{"formula": "Au2CsCl2I", "sg": "No. 11", "xc": "r2SCAN", "mean bond length between the Au site and its 7 nearest neighbours [Å]": 2.835}